Calculations on RaSrS₂ (R-3m) with r²SCAN yield a mean electronic relative permittivity of 4.321, a long-wavelength refractive index (mean over directions) of 2.079 and a birefringence (extraordinary less ordinary index) of 0.011.

With r²SCAN, we obtain for In₄Ga₃N₃As₄ (R3m) a volume of 20 Å³/atom.

With GGA-PBEsol, we obtain for MgZn5S6 (Pmm2) a volume of 20 Å³/atom.

With r²SCAN, we obtain for Lu6In3PN2 (C2/m) a density of states within about 0.4 eV of the Fermi level of 0.355 states/eV per atom.

Calculations on Hf₂Ti₂O (P4/mmm) with LAK yield a density of states within about 0.2 eV of the Fermi level of 0.623 states/eV per atom.

With r²SCAN, we obtain for CsNaMgO₂ (C2/c) a formation energy of -1.9 eV/atom.

With GGA-PBEsol, we obtain for K2Ba2AsP (P-4m2) a shear modulus (Hill average) of 11.88 GPa, a Young's modulus (Hill average) of 30.80 GPa, an elastic constant C11 of 40.22 GPa, an elastic constant C12 of 21.37 GPa and an elastic constant C13 of 14.02 GPa.

Calculations on LiCuTe (F-43m) with SG4 yield a volume of 19 Å³/atom.

With HSE, we obtain for Cs₂AgTlCl₂F₄ (I4/mmm) (remark: doubtful: it includes the strain energy of another functional's geometry) an energy of mixing from Cs2AgTlF6 and Cs2AgTlCl6 in the Fm-3m structure of 37.61 meV/atom.

Calculations on Sr₂Ag₂AsPO₈ (Amm2) (+1% uniaxial strain along [010]) with PET-MAD-S 1.6 (machine-learned potential) yield an energy relative to the unstrained cell of 0.430 meV/atom and a uniaxial stress, positive in tension of 0.968 GPa.

With r²SCAN, we obtain for Ru₂CuAl₃ (P4/mmm) a lowest optical phonon at the zone centre (negative if imaginary) of 120.1 cm⁻¹.

With r²SCAN, we obtain for W2PtRu (Amm2) a resistivity at 300 K of 59 μΩ cm.